DFT results

free-standing (-101) slab of monoclinic (P21/c) Hf0.5Zr0.5O2 with 12 cation layers, plane-by-plane Hf/Zr ordering, uncovered surfaces | r2SCAN on r2SCAN+rVV10 geometries (remark: not checked against measurements) | γ_surf (mean of both faces) 1.52 J m-2 | total energy relative to the bulk m-phase (P21/c) 277.7 meV per cation | absolute electrostatic potential energy difference between the vacuum regions on either side of the slab 0.01 eV
free-standing (110) slab of monoclinic (P21/c) ZrO2 with 8 cation layers, added O coverage of 1 per 39 Å² on each face, bound as peroxide | PBEsol on r2SCAN+rVV10 geometries (remark: not checked against measurements) | γ_surf (mean of both faces, relative to the crystal and free O2 at 0 K) 1.42 J m-2 | formation energy relative to monoclinic P21/c bulk and gas-phase O2 at 0 K 426.3 meV per cation | surface peroxide formation energy E_f per extra O atom (bare slab reference, O2 reservoir, negative if favorable) 0.108 eV | absolute electrostatic potential energy difference between the vacuum regions on either side of the slab 0.00 eV
free-standing (100) slab of nonpolar orthorhombic (Pbcn) HfO2 with 5 cation layers, indices in the a, b, c = 4.9, 5.7, 5.2 Å setting, adsorbate-free | r2SCAN on r2SCAN+rVV10 geometries (remark: not checked against measurements) | γ_surf (mean of both faces) 2.12 J m-2 | total energy relative to the bulk m-phase (P21/c) 877.3 meV per cation | E(parent bulk) − E(monoclinic P21/c bulk) 92.7 meV per cation | absolute electrostatic potential energy difference between the vacuum regions on either side of the slab 0.00 eV
Mo3Al(110) (Pm-3n, cubic), outer planes as cut: Al2/Mo2/Mo2/Mo2 at depths of 0.0/0.9/1.8/2.6 Å | optB88-vdW//rev-vdW-DF2 (remark: not checked against measurements) | γ_surf (at mid-range chemical potentials) 2.35 J m-2
freestanding (110)-oriented film of rocksalt MgO (Fm-3m, 10 cation layers thick), εxx = εyy = -2%, clean slab | LDA on r2SCAN+rVV10 geometries (remark: not checked against measurements) | γ_surf (mean of both faces, relative to the equally strained crystal) 2.60 J m-2 | energy relative to the bulk rock salt (Fm-3m) phase without strain 394.3 meV per cation | energy of the equally strained crystal that it was cut from relative to the bulk rock salt (Fm-3m) phase without strain 7.7 meV per cation | absolute electrostatic potential energy difference between the vacuum regions on either side of the slab 0.00 eV
a free-standing (110) film of 10 cation layers cut from zinc blende (F-43m) ZnO, indexed on a 4.5 × 4.5 × 4.5 Å cell, bare | one-shot HSE06 on r2SCAN+rVV10 orbitals and geometries (remark: not checked against measurements) | γ_surf (mean of both faces) 1.03 J m-2 | total energy with respect to the bulk wurtzite structure (space group P63mc) 209.7 meV per cation | energy of the crystal that it was cut from relative to the bulk wurtzite (P63mc) phase 22.6 meV per cation
unsupported ultrathin film of alpha-phase Al2O3 (corundum, R-3c) consisting of 8 cation layers parallel to (01-12), planes indexed in a 4.8 × 4.8 × 13.0 Å lattice, strained by -2% along both in-plane axes, bare surfaces | r2SCAN+rVV10 (remark: not checked against measurements) | γ_surf (mean of both faces, relative to the equally strained crystal) 2.25 J m-2 | energy relative to the bulk α (corundum, R-3c) phase without strain 436.2 meV per cation | energy of the equally strained crystal that it was cut from relative to the bulk α (corundum, R-3c) phase without strain 27.1 meV per cation | absolute electrostatic potential energy difference between the vacuum regions on either side of the slab 0.00 eV
TiSi2 (Fddd), (011) surface, outer planes as cut: Si2/Ti2/Si2/Si2 at depths of 0.0/1.0/1.9/3.0 Å, axes: 4.8 × 8.3 × 8.5 Å | rev-vdW-DF2 (remark: not checked against measurements) | γ_surf 2.11 J m-2
dipalladium silicide(0001) (P-62m, hexagonal), outer planes as cut: Pd3Si2/Pd3Si/Pd3Si2/Pd3Si at depths of 0.0/1.7/3.5/5.2 Å | optB88-vdW//rev-vdW-DF2 (remark: not checked against measurements) | γ_surf (at mid-range chemical potentials) 1.48 J m-2
aluminium(701) (Fm-3m, cubic), miscut from (100), without reconstruction | r2SCAN+rVV10 on rescaled PBEsol geometries (remark: not checked against measurements) | γ_surf 1.32 J m-2 [experiment: Al (Fm-3m): mean surface energy 0.98 J/m²]
substrate-free (100) film of beta-Ga2O3 (C2/m) made up of 3 cationic layers, indices in the a, b, c = 12.2, 3.0, 5.8 Å setting, adsorbate-free | LDA on r2SCAN+rVV10 geometries (remark: not checked against measurements) | γ_surf (mean of both faces) 1.05 J m-2 | energy relative to the bulk β (C2/m) phase 385.6 meV per cation | absolute electrostatic potential energy difference between the vacuum regions on either side of the slab 1.86 eV
zirconium disilicide(011) (Cmcm, orthorhombic), outer planes as cut: Zr/Si2/Zr/Si at depths of 0.0/0.5/1.0/1.2 Å, axes: 3.7 × 14.8 × 3.7 Å | optB88-vdW//rev-vdW-DF2 (remark: not checked against measurements) | γ_surf (at mid-range chemical potentials) 1.82 J m-2